First-principles data

ScSbSe2Te [#160], nanosheet, 1 layer by PBE+D3(BJ) => cleavage energy 0.42 J/m²
2H epsilon-gallium selenide, nanosheet, 1 layer by MACE-MPA-0+D3(BJ) (machine-learned potential) => cleavage energy 0.32 J/m²
bismuth telluroiodide [#156], nanosheet, 2 layers by PBE+D4 => cleavage energy 0.32 J/m²
HfSn3S8 [P-3m1], sheet, 3 layers by rVV10 => cleavage energy 0.38 J/m²
tantalum disulfide [#166], nanosheet, 1 layer by PBE+D3(BJ) => cleavage energy 0.53 J/m²
MoSeTe [#160], nanosheet, 3 layers by DFT (LDA) => cleavage energy 0.31 J/m²
ReVS3Te [#31], nanosheet, 2 layers by MACE-MPA-0+D3(BJ) (machine-learned potential) => cleavage energy 0.57 J/m²
Mo2S3Se [#12], nanosheet, 2 layers by PET-OMAD-S+D3(BJ) (machine-learned potential) => cleavage energy 0.90 J/m²